Simulation summary

PdAuSn (R3m) by DFT (PBEsol) -> heat of formation -0.21 eV per atom
Pt4GeSi (P4/mmm) by r2SCAN meta-GGA -> heat of formation -0.60 eV per atom
Pb2SeTe (Imma, orthorhombic) by DFT (PBEsol) -> heat of formation -0.44 eV per atom
Nb3Cr (P4/mmm, tetragonal) by optB88-vdW (remark: doubtful: it includes the strain energy of another functional's geometry) -> heat of formation 0.06 eV per atom
TaAlCo4Mo2 (P-4m2, tetragonal) by PET-OMat-S (machine-learned potential) -> heat of formation 0.05 eV per atom
Ga3AlBSb5 (R3m, rhombohedral) by r2SCAN+SOC -> heat of formation -0.02 eV per atom
Al2PoTe2 (Imm2, orthorhombic) by RPA@r2SCAN -> heat of formation -0.54 eV per atom
In2CoNiBi2 (R3m) by RPA@r2SCAN -> heat of formation 0.03 eV per atom